Nb-Zn-Ga compound NbZn2Ga (#123) / r2SCAN / 300 K resistivity of 8-nm-wide square nanowires calculated with the r²SCAN functional: 27.4 uOhm cm
ZrGeAs (#129) / r2SCAN / 300 K resistivity of 8-nm-wide square nanowires calculated with the r²SCAN functional: 31.7 uOhm cm